Computed values

cubic Ru (Fm-3m), tensile axis ∥ [211], all other σ_ij = 0 / RPBE (remark: not checked against measurements; in r2SCAN an instability sets in before the peak) / engineering tensile strain at the peak stress: 20 %
hexagonal VSi2 (P6_222), C40 crystal, stretched in the [10-10] direction, cell otherwise free to relax / RPBE (remark: not checked against measurements) / engineering tensile strain at the peak stress: 15 %
Ni3Sn4 (C2/m), Ni3Sn4-type structure, axes b < c < a, β = 105°, in tension along [100], other stresses relaxed / RPBE (remark: not checked against measurements) / engineering tensile strain at the peak stress: 12.1 %
orthorhombic NiAl3 (Pnma), cementite-type structure, axes c < a < b, in tension along [010], other stresses relaxed / DFT (PBEsol) (remark: not checked against measurements; in r2SCAN an instability sets in before the peak) / engineering tensile strain at the peak stress: 13.8 %
tetragonal CuAl2 (I4/mcm), C16 crystal, stretched in the [001] direction, cell otherwise free to relax / RPBE (remark: not checked against measurements; the functionals may not fail in the same way) / engineering tensile strain at the peak stress: 11.2 %
tetragonal Sn (I4_1/amd), white-tin structure type, loaded in tension along [110], other stresses relaxed / RPBE (remark: not checked against measurements) / engineering tensile strain at the peak stress: 10 %
cubic CoSi (P2_13), B20 structure, loaded in tension along [110] under uniaxial stress / DFT (PBEsol) (remark: not checked against measurements) / engineering tensile strain at the peak stress: 14.1 %
Mo3Si (Pm-3n), Cr3Si-type structure, in tension along [110], other stresses relaxed / r2SCAN meta-GGA (remark: not checked against measurements; in r2SCAN an instability sets in before the peak) / engineering tensile strain at the peak stress: 25 %